Computed values

HCOOH* → HCOO* + H* on Ru(0001) already carrying 5.9 × 10¹⁴ CO/cm², 1.02 nm² cell | RPBE//rev-vdW-DF2 (remark: any barrier to entering the layer is left out) | energy of the transition state relative to the gas-phase reactant 0.51 eV
the reaction Rh(CH2CHCH2)(CO)2* → Rh(CH2CHCH2)(CO)* + CO* on Rh(211) precovered with 7.5 CO per nm², 1.07 nm² cell | RPBE//rev-vdW-DF2 | energy of the transition state relative to the gas-phase reactant 1.60 eV
the reaction MoCl5* → MoCl4* + Cl* on Mo(321) precovered with 16.2 B per nm², 1.11 nm² cell | optB88-vdW//rev-vdW-DF2 (remark: the same calculation in rev-vdW-DF2 missed its lab check on clean surfaces' barriers; the search may have missed a lower arrangement of the layer) | energy of the transition state relative to the gas-phase reactant -3.96 eV
reaction Ir(EtCp)(chd)* → Ir(cyclo[CH2CHCHCHCHCH])(EtCp)* + H* on Ir(211) precovered with 7.7 CO per nm², 1.82 nm² cell, chd: 1,3-cyclohexadiene | RPBE//rev-vdW-DF2 | energy of the transition state relative to the gas-phase reactant 3.40 eV